DFT results

* bare monoclinic-phase HfO₂ (-111) substrate, F atom (bonded to 2 Hf of the surface) of reacted XeF2 (split into Xe (on Hf) and 2 × F (on Hf)), coverage 0.76 per nm²: PBEsol ΔSCF on r2SCAN+rVV10 geometries (remark: its lab check passed, but had no case like this; other products may be lower) F 1s XPS binding energy referred to the vacuum level of the surface before adsorption and calibrated to a single measured peak 690.24 eV
* a-Al₂O₃ with OH coverage of 7.2 nm⁻², F atom (in F2S; bonded to S; one of 2 alike) of reacted SF4 (split into F2OS (with O from the slab, with no bond to the surface), HF (with H from the slab, with no bond to the surface) and F (on Al)), coverage 0.90 per nm²: HSE06 ΔSCF on r2SCAN+rVV10 geometries (remark: its lab check passed, but had no case like this; one small patch, and a learned potential made the glass; the surface is metastable, as it has a lower form; other products may be lower) F 1s XPS binding energy referred to the vacuum level of the surface before adsorption and calibrated to a single measured peak 692.11 eV